Computed values

an isolated pair of neutral Ga and Rh atoms, lowest electronic state found by scalar-relativistic r2SCAN → energy spacing of the two most stable electronic configurations identified at an interatomic distance of 0.3 Å 0.94 eV, energy spacing of the two most stable electronic configurations identified at an interatomic distance of 0.35 Å 0.54 eV, energy spacing of the two most stable electronic configurations identified at an interatomic distance of 0.4 Å 0.78 eV, energy spacing of the two most stable electronic configurations identified at an interatomic distance of 0.5 Å 0.06 eV, energy spacing of the two most stable electronic configurations identified at an interatomic distance of 0.8 Å 0.95 eV, energy spacing of the two most stable electronic configurations identified at an interatomic distance of 0.9 Å 0.43 eV
Te–Ta pair (neutral atoms, isolated), putative electronic ground state by scalar-relativistic r2SCAN → energy spacing of the two most stable electronic configurations identified at an interatomic distance of 0.4 Å 0.82 eV, energy spacing of the two most stable electronic configurations identified at an interatomic distance of 0.5 Å 0.53 eV, energy spacing of the two most stable electronic configurations identified at an interatomic distance of 1.2 Å 0.25 eV, energy spacing of the two most stable electronic configurations identified at an interatomic distance of 1.3 Å 0.96 eV, energy spacing of the two most stable electronic configurations identified at an interatomic distance of 1.4 Å 0.05 eV, energy spacing of the two most stable electronic configurations identified at an interatomic distance of 1.6 Å 0.28 eV
Sn–Sb pair (neutral atoms, isolated), putative electronic ground state by scalar-relativistic r2SCAN → energy spacing of the two most stable electronic configurations identified at an interatomic distance of 2.4 Å 0.05 eV
Lu–Bi pair (neutral atoms, isolated), putative electronic ground state by scalar-relativistic r2SCAN → energy spacing of the two most stable electronic configurations identified at an interatomic distance of 1.1 Å 0.30 eV, energy spacing of the two most stable electronic configurations identified at an interatomic distance of 1.2 Å 0.47 eV, energy spacing of the two most stable electronic configurations identified at an interatomic distance of 1.3 Å 0.87 eV, energy spacing of the two most stable electronic configurations identified at an interatomic distance of 1.4 Å 0.23 eV, energy spacing of the two most stable electronic configurations identified at an interatomic distance of 1.5 Å 0.28 eV, energy spacing of the two most stable electronic configurations identified at an interatomic distance of 1.6 Å 0.70 eV
an isolated pair of neutral C and As atoms, lowest electronic state found by scalar-relativistic r2SCAN → energy spacing of the two most stable electronic configurations identified at an interatomic distance of 0.125 Å 1 eV, energy spacing of the two most stable electronic configurations identified at an interatomic distance of 0.15 Å 0.72 eV, energy spacing of the two most stable electronic configurations identified at an interatomic distance of 0.2 Å 0.31 eV, energy spacing of the two most stable electronic configurations identified at an interatomic distance of 0.25 Å 0.09 eV, energy spacing of the two most stable electronic configurations identified at an interatomic distance of 0.35 Å 0.34 eV, energy spacing of the two most stable electronic configurations identified at an interatomic distance of 0.4 Å 0.75 eV
Be–Hg pair (neutral atoms, isolated), putative electronic ground state by scalar-relativistic r2SCAN → energy spacing of the two most stable electronic configurations identified at an interatomic distance of 0.7 Å 0.88 eV, energy spacing of the two most stable electronic configurations identified at an interatomic distance of 0.8 Å 0.52 eV, energy spacing of the two most stable electronic configurations identified at an interatomic distance of 0.9 Å 0.28 eV, energy spacing of the two most stable electronic configurations identified at an interatomic distance of 1 Å 0.27 eV, energy spacing of the two most stable electronic configurations identified at an interatomic distance of 1.1 Å 0.29 eV, energy spacing of the two most stable electronic configurations identified at an interatomic distance of 1.2 Å 0.28 eV
Nb–W pair (neutral atoms, isolated), putative electronic ground state by scalar-relativistic r2SCAN → energy spacing of the two most stable electronic configurations identified at an interatomic distance of 0.35 Å 0.27 eV, energy spacing of the two most stable electronic configurations identified at an interatomic distance of 0.4 Å 0.96 eV, energy spacing of the two most stable electronic configurations identified at an interatomic distance of 0.45 Å 0.11 eV, energy spacing of the two most stable electronic configurations identified at an interatomic distance of 0.5 Å 0.07 eV, energy spacing of the two most stable electronic configurations identified at an interatomic distance of 0.6 Å 0.23 eV, energy spacing of the two most stable electronic configurations identified at an interatomic distance of 0.7 Å 0.45 eV
Rh–Pd pair (neutral atoms, isolated), putative electronic ground state by scalar-relativistic r2SCAN → energy spacing of the two most stable electronic configurations identified at an interatomic distance of 1.8 Å 0.37 eV, energy spacing of the two most stable electronic configurations identified at an interatomic distance of 2 Å 0.26 eV, energy spacing of the two most stable electronic configurations identified at an interatomic distance of 2.2 Å 0.01 eV
an isolated pair of neutral Ag and Ir atoms, lowest electronic state found by scalar-relativistic r2SCAN → energy spacing of the two most stable electronic configurations identified at an interatomic distance of 0.45 Å 0.06 eV, energy spacing of the two most stable electronic configurations identified at an interatomic distance of 0.5 Å 0.28 eV, energy spacing of the two most stable electronic configurations identified at an interatomic distance of 0.6 Å 0.99 eV, energy spacing of the two most stable electronic configurations identified at an interatomic distance of 0.7 Å 0.22 eV, energy spacing of the two most stable electronic configurations identified at an interatomic distance of 0.8 Å 0.33 eV, energy spacing of the two most stable electronic configurations identified at an interatomic distance of 0.9 Å 0.04 eV
an isolated pair of neutral K and Hf atoms, lowest electronic state found by scalar-relativistic r2SCAN → energy spacing of the two most stable electronic configurations identified at an interatomic distance of 2.6 Å 0.28 eV, energy spacing of the two most stable electronic configurations identified at an interatomic distance of 2.8 Å 0.29 eV, energy spacing of the two most stable electronic configurations identified at an interatomic distance of 3 Å 0.22 eV
Fe–Rb pair (neutral atoms, isolated), putative electronic ground state by scalar-relativistic r2SCAN → energy spacing of the two most stable electronic configurations identified at an interatomic distance of 0.35 Å 0.47 eV, energy spacing of the two most stable electronic configurations identified at an interatomic distance of 0.4 Å 0.70 eV, energy spacing of the two most stable electronic configurations identified at an interatomic distance of 0.5 Å 0.65 eV, energy spacing of the two most stable electronic configurations identified at an interatomic distance of 1 Å 0.37 eV, energy spacing of the two most stable electronic configurations identified at an interatomic distance of 1.1 Å 0.11 eV, energy spacing of the two most stable electronic configurations identified at an interatomic distance of 1.2 Å 0.44 eV
N–Mn pair (neutral atoms, isolated), putative electronic ground state by scalar-relativistic r2SCAN → energy spacing of the two most stable electronic configurations identified at an interatomic distance of 0.125 Å 0.40 eV, energy spacing of the two most stable electronic configurations identified at an interatomic distance of 0.15 Å 0.36 eV, energy spacing of the two most stable electronic configurations identified at an interatomic distance of 0.2 Å 0.05 eV, energy spacing of the two most stable electronic configurations identified at an interatomic distance of 0.25 Å 0.40 eV, energy spacing of the two most stable electronic configurations identified at an interatomic distance of 0.3 Å 0.46 eV, energy spacing of the two most stable electronic configurations identified at an interatomic distance of 0.35 Å 0.35 eV
B–V pair (neutral atoms, isolated), putative electronic ground state by scalar-relativistic r2SCAN → energy spacing of the two most stable electronic configurations identified at an interatomic distance of 0.7 Å 0.49 eV, energy spacing of the two most stable electronic configurations identified at an interatomic distance of 0.8 Å 0.25 eV, energy spacing of the two most stable electronic configurations identified at an interatomic distance of 0.9 Å 0.30 eV, energy spacing of the two most stable electronic configurations identified at an interatomic distance of 1 Å 0.52 eV, energy spacing of the two most stable electronic configurations identified at an interatomic distance of 1.1 Å 0.63 eV, energy spacing of the two most stable electronic configurations identified at an interatomic distance of 1.2 Å 0.66 eV
Rb–Tl pair (neutral atoms, isolated), putative electronic ground state by scalar-relativistic r2SCAN → energy spacing of the two most stable electronic configurations identified at an interatomic distance of 2.2 Å 0.86 eV, energy spacing of the two most stable electronic configurations identified at an interatomic distance of 2.4 Å 0.61 eV, energy spacing of the two most stable electronic configurations identified at an interatomic distance of 2.6 Å 0.34 eV, energy spacing of the two most stable electronic configurations identified at an interatomic distance of 2.8 Å 0.08 eV, energy spacing of the two most stable electronic configurations identified at an interatomic distance of 3 Å 0.14 eV
Pd–In pair (neutral atoms, isolated), putative electronic ground state by scalar-relativistic r2SCAN → energy spacing of the two most stable electronic configurations identified at an interatomic distance of 0.35 Å 0.15 eV, energy spacing of the two most stable electronic configurations identified at an interatomic distance of 0.4 Å 0.59 eV, energy spacing of the two most stable electronic configurations identified at an interatomic distance of 0.45 Å 0.04 eV, energy spacing of the two most stable electronic configurations identified at an interatomic distance of 0.5 Å 0.59 eV, energy spacing of the two most stable electronic configurations identified at an interatomic distance of 0.7 Å 0.92 eV, energy spacing of the two most stable electronic configurations identified at an interatomic distance of 1.2 Å 0.21 eV
V–Ni pair (neutral atoms, isolated), putative electronic ground state by scalar-relativistic r2SCAN → energy spacing of the two most stable electronic configurations identified at an interatomic distance of 0.8 Å 0.21 eV, energy spacing of the two most stable electronic configurations identified at an interatomic distance of 0.9 Å 0.52 eV, energy spacing of the two most stable electronic configurations identified at an interatomic distance of 1 Å 0.32 eV, energy spacing of the two most stable electronic configurations identified at an interatomic distance of 1.1 Å 0.13 eV, energy spacing of the two most stable electronic configurations identified at an interatomic distance of 1.2 Å 0.03 eV, energy spacing of the two most stable electronic configurations identified at an interatomic distance of 1.3 Å 0.09 eV
an isolated pair of neutral Li and Zn atoms, lowest electronic state found by scalar-relativistic r2SCAN → energy spacing of the two most stable electronic configurations identified at an interatomic distance of 0.15 Å 0.92 eV, energy spacing of the two most stable electronic configurations identified at an interatomic distance of 0.2 Å 0.58 eV, energy spacing of the two most stable electronic configurations identified at an interatomic distance of 0.25 Å 0.42 eV, energy spacing of the two most stable electronic configurations identified at an interatomic distance of 0.3 Å 0.38 eV, energy spacing of the two most stable electronic configurations identified at an interatomic distance of 0.35 Å 0.38 eV, energy spacing of the two most stable electronic configurations identified at an interatomic distance of 0.4 Å 0.37 eV
Ne–Ta pair (neutral atoms, isolated), putative electronic ground state by scalar-relativistic r2SCAN → energy spacing of the two most stable electronic configurations identified at an interatomic distance of 0.6 Å 0.64 eV, energy spacing of the two most stable electronic configurations identified at an interatomic distance of 0.8 Å 0.06 eV, energy spacing of the two most stable electronic configurations identified at an interatomic distance of 1.2 Å 0.51 eV, energy spacing of the two most stable electronic configurations identified at an interatomic distance of 1.3 Å 0.10 eV, energy spacing of the two most stable electronic configurations identified at an interatomic distance of 1.4 Å 0.64 eV, energy spacing of the two most stable electronic configurations identified at an interatomic distance of 1.5 Å 0.38 eV
Cu–Nb pair (neutral atoms, isolated), putative electronic ground state by scalar-relativistic r2SCAN → energy spacing of the two most stable electronic configurations identified at an interatomic distance of 2 Å 0.05 eV, energy spacing of the two most stable electronic configurations identified at an interatomic distance of 2.2 Å 0.03 eV
Cl–Nb pair (neutral atoms, isolated), putative electronic ground state by scalar-relativistic r2SCAN → energy spacing of the two most stable electronic configurations identified at an interatomic distance of 1.4 Å 0.43 eV, energy spacing of the two most stable electronic configurations identified at an interatomic distance of 1.5 Å 0.30 eV, energy spacing of the two most stable electronic configurations identified at an interatomic distance of 1.6 Å 0.09 eV, energy spacing of the two most stable electronic configurations identified at an interatomic distance of 1.8 Å 0.41 eV, energy spacing of the two most stable electronic configurations identified at an interatomic distance of 2 Å 0.46 eV
S–Au pair (neutral atoms, isolated), putative electronic ground state by scalar-relativistic r2SCAN → energy spacing of the two most stable electronic configurations identified at an interatomic distance of 0.6 Å 0.98 eV, energy spacing of the two most stable electronic configurations identified at an interatomic distance of 0.9 Å 0.78 eV, energy spacing of the two most stable electronic configurations identified at an interatomic distance of 1 Å 0.75 eV
F–Ne pair (neutral atoms, isolated), putative electronic ground state by scalar-relativistic r2SCAN → energy spacing of the two most stable electronic configurations identified at an interatomic distance of 0.07 Å 0.81 eV, energy spacing of the two most stable electronic configurations identified at an interatomic distance of 0.2 Å 0.68 eV, energy spacing of the two most stable electronic configurations identified at an interatomic distance of 0.25 Å 0.57 eV, energy spacing of the two most stable electronic configurations identified at an interatomic distance of 0.3 Å 0.51 eV, energy spacing of the two most stable electronic configurations identified at an interatomic distance of 0.4 Å 0.22 eV, energy spacing of the two most stable electronic configurations identified at an interatomic distance of 1.8 Å 0.82 eV
Tc–Ag pair (neutral atoms, isolated), putative electronic ground state by scalar-relativistic r2SCAN → energy spacing of the two most stable electronic configurations identified at an interatomic distance of 0.9 Å 0.78 eV, energy spacing of the two most stable electronic configurations identified at an interatomic distance of 1 Å 0.55 eV, energy spacing of the two most stable electronic configurations identified at an interatomic distance of 1.1 Å 0.28 eV, energy spacing of the two most stable electronic configurations identified at an interatomic distance of 1.2 Å 0.11 eV, energy spacing of the two most stable electronic configurations identified at an interatomic distance of 1.3 Å 0.14 eV, energy spacing of the two most stable electronic configurations identified at an interatomic distance of 1.4 Å 0.32 eV
an isolated pair of neutral Sr and Ru atoms, lowest electronic state found by scalar-relativistic r2SCAN → energy spacing of the two most stable electronic configurations identified at an interatomic distance of 0.35 Å 0.89 eV, energy spacing of the two most stable electronic configurations identified at an interatomic distance of 0.45 Å 0.89 eV, energy spacing of the two most stable electronic configurations identified at an interatomic distance of 0.6 Å 0.68 eV, energy spacing of the two most stable electronic configurations identified at an interatomic distance of 1.8 Å 0.27 eV, energy spacing of the two most stable electronic configurations identified at an interatomic distance of 2 Å 0.63 eV, energy spacing of the two most stable electronic configurations identified at an interatomic distance of 2.2 Å 0.40 eV
Mg–Tc pair (neutral atoms, isolated), putative electronic ground state by scalar-relativistic r2SCAN → energy spacing of the two most stable electronic configurations identified at an interatomic distance of 2.2 Å 0.07 eV, energy spacing of the two most stable electronic configurations identified at an interatomic distance of 2.4 Å 0.37 eV
I–Ba pair (neutral atoms, isolated), putative electronic ground state by scalar-relativistic r2SCAN → energy spacing of the two most stable electronic configurations identified at an interatomic distance of 1.3 Å 0.05 eV, energy spacing of the two most stable electronic configurations identified at an interatomic distance of 1.4 Å 0.59 eV, energy spacing of the two most stable electronic configurations identified at an interatomic distance of 1.6 Å 0.02 eV, energy spacing of the two most stable electronic configurations identified at an interatomic distance of 1.8 Å 0.55 eV
an isolated pair of neutral P and V atoms, lowest electronic state found by scalar-relativistic r2SCAN → energy spacing of the two most stable electronic configurations identified at an interatomic distance of 0.9 Å 0.25 eV, energy spacing of the two most stable electronic configurations identified at an interatomic distance of 1 Å 0.43 eV, energy spacing of the two most stable electronic configurations identified at an interatomic distance of 1.2 Å 0.42 eV, energy spacing of the two most stable electronic configurations identified at an interatomic distance of 1.3 Å 0.77 eV, energy spacing of the two most stable electronic configurations identified at an interatomic distance of 1.4 Å 0.15 eV, energy spacing of the two most stable electronic configurations identified at an interatomic distance of 1.5 Å 0.42 eV
Sc–Re pair (neutral atoms, isolated), putative electronic ground state by scalar-relativistic r2SCAN → energy spacing of the two most stable electronic configurations identified at an interatomic distance of 0.3 Å 0.44 eV, energy spacing of the two most stable electronic configurations identified at an interatomic distance of 1.4 Å 0.84 eV, energy spacing of the two most stable electronic configurations identified at an interatomic distance of 1.5 Å 0.14 eV, energy spacing of the two most stable electronic configurations identified at an interatomic distance of 1.6 Å 0.49 eV, energy spacing of the two most stable electronic configurations identified at an interatomic distance of 1.8 Å 0.21 eV, energy spacing of the two most stable electronic configurations identified at an interatomic distance of 2 Å 0.57 eV
Rb–Tc pair (neutral atoms, isolated), putative electronic ground state by scalar-relativistic r2SCAN → energy spacing of the two most stable electronic configurations identified at an interatomic distance of 2.6 Å 0.32 eV, energy spacing of the two most stable electronic configurations identified at an interatomic distance of 2.8 Å 0.21 eV
an isolated pair of neutral Ga and Kr atoms, lowest electronic state found by scalar-relativistic r2SCAN → energy spacing of the two most stable electronic configurations identified at an interatomic distance of 2.8 Å 0.83 eV, energy spacing of the two most stable electronic configurations identified at an interatomic distance of 3 Å 0.57 eV, energy spacing of the two most stable electronic configurations identified at an interatomic distance of 3.25 Å 0.35 eV
P–Re pair (neutral atoms, isolated), putative electronic ground state by scalar-relativistic r2SCAN → energy spacing of the two most stable electronic configurations identified at an interatomic distance of 0.3 Å 0.62 eV, energy spacing of the two most stable electronic configurations identified at an interatomic distance of 0.35 Å 0.32 eV, energy spacing of the two most stable electronic configurations identified at an interatomic distance of 0.4 Å 0.33 eV, energy spacing of the two most stable electronic configurations identified at an interatomic distance of 0.6 Å 0.17 eV, energy spacing of the two most stable electronic configurations identified at an interatomic distance of 0.7 Å 0.38 eV, energy spacing of the two most stable electronic configurations identified at an interatomic distance of 0.8 Å 0.11 eV
Nb–Ba pair (neutral atoms, isolated), putative electronic ground state by scalar-relativistic r2SCAN → energy spacing of the two most stable electronic configurations identified at an interatomic distance of 0.35 Å 0.35 eV, energy spacing of the two most stable electronic configurations identified at an interatomic distance of 0.4 Å 0.15 eV, energy spacing of the two most stable electronic configurations identified at an interatomic distance of 0.45 Å 0.22 eV, energy spacing of the two most stable electronic configurations identified at an interatomic distance of 0.5 Å 0.76 eV, energy spacing of the two most stable electronic configurations identified at an interatomic distance of 0.6 Å 0.12 eV, energy spacing of the two most stable electronic configurations identified at an interatomic distance of 0.7 Å 0.27 eV